1. CuGaSnSe4 (I-4): r²SCAN hole effective mass (harmonic mean over directions) 0.406 m_0
2. C7H5Br2NO2 (P-1), at 3 GPa: PBEsol+D3 (remark: doubtful) hole effective mass (harmonic mean over directions) 2.485 m_0
3. BaCdAsF (P4/nmm), +1.5% uniaxial strain along [001], other dimensions held: DFT-LDA hole effective mass (harmonic mean over directions) 0.336 m_0, E_strain 1.043 meV per atom, axial stress under uniaxial loading (tensile positive) 0.997 GPa
4. C4H12P10S8 (P-1), at 2 GPa: DFT-LDA hole effective mass (harmonic mean over directions) 0.687 m_0
5. KNaBeGeCl6 (R3), (0001) plane strained biaxially by +2%, remaining dimensions unchanged: r²SCAN (remark: doubtful) hole effective mass (harmonic mean over directions) 5.166 m_0
6. WMo3S6Se2 (Imm2), at 1 GPa: GFN1-xTB (tight binding) (remark: doubtful: it relaxed to a cell whose proportions differ from the given one's by over 8%) hole effective mass (harmonic mean over directions) 1.117 m_0
7. C10H5Cl2NO2 (P-1): mBJ (remark: doubtful) hole effective mass (harmonic mean over directions) 7.394 m_0
8. Ba2YNbO6 (Fm-3m), +1% uniaxial strain along [111], other dimensions held: DFT-LDA (remark: doubtful) hole effective mass (harmonic mean over directions) 1.385 m_0
9. UCd2O5 (C2/c), under biaxial strain of +3% in the (001) plane: GGA-PBEsol (remark: doubtful: two programs disagree under PBEsol) hole effective mass (harmonic mean over directions) 2.037 m_0
10. NaBaTiBiO6 (F-43m): r²SCAN (remark: doubtful) hole effective mass (harmonic mean over directions) 1.333 m_0
11. C10H5ClS3 (P-1): rVV10 hole effective mass (harmonic mean over directions) 3.383 m_0
12. K2SrNb2O7 (I4/mmm): GGA-PBEsol hole effective mass (harmonic mean over directions) 1.883 m_0, Hill shear modulus 57.97 GPa, Young's modulus (Voigt–Reuss–Hill average) 146.5 GPa, second-order elastic constant C11 281.8 GPa, second-order elastic constant C12 52.24 GPa
13. C8H8Br4 (P21/c), at 1.5 GPa: r²SCAN+D3(BJ) hole effective mass (harmonic mean over directions) 1.332 m_0
14. Li10SiP2Se12 (P42mc), uniaxial strain ε = +1% along [100]: r²SCAN (remark: doubtful) hole effective mass (harmonic mean over directions) 2.659 m_0
15. Li5AsO5 (C2/m): r²SCAN (remark: doubtful) hole effective mass (harmonic mean over directions) 2.340 m_0
16. MgB4 (Pnma), +3.6% biaxial strain in the (001) plane, other dimensions held: mBJ hole effective mass (harmonic mean over directions) 0.207 m_0